Computed values

formula	space group	system	theory	field gradient Vzz at Bi [10²¹ V/m²]	asymmetry η of the gradient at Bi	quadrupole coupling of ²⁰⁹Bi [MHz]	frequency of ²⁰⁹Bi's highest NQR line [MHz]
monoclinic EuBiO$_{4}$	P2/c, No. 13	element: Bi	r2SCAN+rVV10	-19.53	0.25	199.3	33.1